Simulation summary

ruthenium(III) iodide (R3̄, rhombohedral)
functional: TM
remark: doubtful: it includes the strain energy of another functional's geometry
ΔEf: -0.34 eV atom⁻¹
observed: RuI3 (phase not stated): formation enthalpy -65.7 kJ/mol (298 K)

RbNaHgF₆ (P312, trigonal)
functional: PET-MAD-S 1.6 (machine-learned potential)
ΔEf: -1.92 eV atom⁻¹

Cd₂Si₂P₃As (C2, monoclinic)
functional: OFR2
remark: doubtful: it includes the strain energy of another functional's geometry
ΔEf: -0.21 eV atom⁻¹

Ca₂Ir₂In (P4/mbm, tetragonal)
functional: HSE06 hybrid DFT
remark: doubtful: it includes the strain energy of another functional's geometry
ΔEf: -0.42 eV atom⁻¹